Simulation summary

Compound, Case, Functional, Remark, Result
gaseous ZnH(OEt), name: ethoxohydridozinc, G0W0@ωB97X-D3(BJ)//ωB97X-D3(BJ), not checked against measurements, "vertical ionization energy from occupied level 2 (counted from the HOMO, degenerate levels as one) 10.2 eV; vertical ionization energy from occupied level 3 (counted from the HOMO, degenerate levels as one) 12.0 eV; vertical ionization energy from occupied level 4 (counted from the HOMO, degenerate levels as one) 13.4 eV; vertical ionization energy from occupied level 5 (counted from the HOMO, degenerate levels as one) 13.4 eV; vertical ionization energy from occupied level 6 (counted from the HOMO, degenerate levels as one) 14.2 eV; vertical ionization energy from occupied level 7 (counted from the HOMO, degenerate levels as one) 15.2 eV"
gaseous Be(OH)2, name: dihydroxoberyllium, G0W0@ωB97X-D3(BJ)//ωB97X-D3(BJ), not checked against measurements, "vertical ionization energy from occupied level 2 (counted from the HOMO, degenerate levels as one) 13.0 eV; vertical ionization energy from occupied level 3 (counted from the HOMO, degenerate levels as one) 17.6 eV; vertical ionization energy from occupied level 4 (counted from the HOMO, degenerate levels as one) 30.9 eV"
gaseous SbH2(iPr), name: dihydrido(isopropyl)antimony, G0W0@ωB97X-D3(BJ)//ωB97X-D3(BJ), not checked against measurements, "vertical ionization energy from occupied level 2 (counted from the HOMO, degenerate levels as one) 10.6 eV; vertical ionization energy from occupied level 3 (counted from the HOMO, degenerate levels as one) 11.8 eV; vertical ionization energy from occupied level 4 (counted from the HOMO, degenerate levels as one) 12.4 eV; vertical ionization energy from occupied level 5 (counted from the HOMO, degenerate levels as one) 13.8 eV; vertical ionization energy from occupied level 6 (counted from the HOMO, degenerate levels as one) 14.3 eV; vertical ionization energy from occupied level 7 (counted from the HOMO, degenerate levels as one) 14.9 eV"
gaseous SbHCl2, name: dichlorohydridoantimony, G0W0@ωB97X-D3(BJ)//ωB97X-D3(BJ), not checked against measurements, "vertical ionization energy from occupied level 2 (counted from the HOMO, degenerate levels as one) 11.8 eV; vertical ionization energy from occupied level 3 (counted from the HOMO, degenerate levels as one) 12.0 eV; vertical ionization energy from occupied level 4 (counted from the HOMO, degenerate levels as one) 12.8 eV; vertical ionization energy from occupied level 5 (counted from the HOMO, degenerate levels as one) 13.7 eV; vertical ionization energy from occupied level 6 (counted from the HOMO, degenerate levels as one) 13.8 eV; vertical ionization energy from occupied level 7 (counted from the HOMO, degenerate levels as one) 18.7 eV"